Computed values

* reaction WH$_{2}$F$_{3}$(g) + e⁻ → WH$_{2}$F$_{2}$⁺(g) + F⁻(g) + e⁻: PBE0-D3(BJ)//ωB97X-D3(BJ) (remark: not checked against measurements) thermodynamic threshold energy at 0 K 9.77 eV
* gaseous ZrCpMe, name: (cyclopentadienyl)(methyl)zirconium: ωB97M-V//ωB97X-D3(BJ) E(cation, optimized) − E(cation, neutral geometry) -0.15 eV
* Mg on Ga's site with added H near the interface of amorphous Al2O3 on amorphous InGaZnO4, 2.3 Å into the amorphous InGaZnO4 from interface 1: HSE06 (remark: one site in one model) M$_{tot}$ (spin) for charge state +2 0.00 μ_B
* diamond cubic Si (Fd$\bar{3}$m, no. 227), substitutional Ni, charge -1, spin 1/2, about Cs symmetry, nucleus: Si with 4 Si at 2.36 Å, 5.98 Å from the atom with the most spin, mean of 2 alike: r2SCAN on HSE06 geometries (remark: not the lowest state that a search found; the ground state is unsure) net unpaired spin inside the atomic Voronoi polyhedron 0.027 electrons